crystal, symmetry, functional, remark, ΔE_mix vs. I4/mmm Ta3Cd2 and I4/mmm Nb3Cd2 [meV per atom]
TaNb5Cd4, Cmmm, MS-PBEl, doubtful: it includes the strain energy of another functional's geometry, -3.551